r2SCAN gives DyHCl (P4/nmm) (remark: 4f moments left out) a largest atomic moment of 0.13 μB and a size of the spin polarisation at Fermi level of 32 %.

HSE06 gives AgBe₅Cu₉Si₅Te₂₀ (I-4, no. 82) a calculated band gap of 1.43 eV.

HSE06 gives MgO₄Zn₃ (R3m, no. 160) an energy of formation of -1.82 eV per atom.

r2SCAN predicts that the BeCo₅Ga₄(112) surface (P4/mmm, no. 123) has a surface energy of 1.99 J/m².

r2SCAN gives C₆InNb₁₂PbSi₄ (P-6, no. 174) a bulk modulus of 191 GPa.

HSE06+D3 gives As₂₃Br₂₃S₂₄Se₂ (P1, no. 1) (spin-restricted) a density of 4.26 g/cm³.

r2SCAN gives the Co₂Ni₂Pt₅(109) surface (I4/mmm, no. 139) an adsorption energy of whole H2O in r2SCAN of -0.59 eV.

r2SCAN predicts that the Mo₃Pd₂(110) surface (I4/mmm, no. 139) has a surface energy of 2.12 J/m².

HSE06 predicts that Ca₉O₁₂Sc₂ (Cmcm, no. 63) has a volume of 13.2 Å³ per atom.

the study of a defect (r2SCAN, against HSE06's band edges) gives interstitial H in Ag3TaTe4 (P-43m) a defect's formation energy in mid-gap, under the growth that favours it of 1.83 eV.

r2SCAN+rVV10 gives AlBr₃Nd₃ (Pm-3m, no. 221) (remark: 4f moments left out) a net moment of 0.00 μB per atom.

band alignment in G0W0 (on r2SCAN's bands) gives the AlO₆Sc₃(21-34) surface (R-3, no. 148) an ionisation energy by G0W0 at the most stable face of 7.60 eV and an electron affinity by G0W0 at the most stable face of 0.31 eV.

r2SCAN predicts that K₂MgSn (P2₁/m, no. 11) (temperature: 300) has a lattice thermal conductivity along c at 300 K by the Boltzmann equation in r2SCAN of 0.66 W/(m K).

r2SCAN+rVV10 predicts that Sn7Ge24MoSbTe31 (R3m) (remark: the magnetic order is undecided) has a net moment of 0.05 μB per atom.

r2SCAN+U gives AsCs₈Mo₃O₁₆ (P-1, no. 2) a net moment of 0.00 μB per atom.

r2SCAN gives the AlPt₅Sc₂(100) surface (Pbam, no. 55) a surface energy of 1.69 J/m².

r2SCAN gives the CrIr₃(112) surface (I4/mmm, no. 139) an adsorption energy of whole H2O in r2SCAN of -0.82 eV.

Measurements on BaCO3 (Pnma) find a density of 4.314 g/cm³ (witherite, X-ray cell). r2SCAN gives orthorhombic barium carbonate (Pnma, no. 62) a density of 4.29 g/cm³, an energy above competing phases of -390 meV/atom and a cohesive energy of 6.06 eV/atom.

r2SCAN gives Ce3ThO8 (Pm-3m) a density of 7.87 g/cm³, an energy above competing phases of 7 meV/atom and a cohesive energy of 7.21 eV/atom.

r2SCAN+rVV10 predicts that the BeTe₄Zn₃(230) surface (Pmn2₁, no. 31) has a surface energy of 0.42 J/m².

r2SCAN gives N₄O₄Ti₄TlV₂ (P2₁, no. 4) an energy of formation of -2.13 eV per atom.

r2SCAN gives YThSi2 (C2/c) a volume of 23.2 Å³ per atom.

r2SCAN gives MgS₄Sb₂ (Pnma, no. 62) a bulk modulus of 30 GPa.

r2SCAN+rVV10 predicts that BMoSbTa₂ (Cmcm, no. 63) has a density of 11.82 g/cm³, a cohesive energy of 6.70 eV/atom and a states at Fermi level of 0.338 per eV per atom.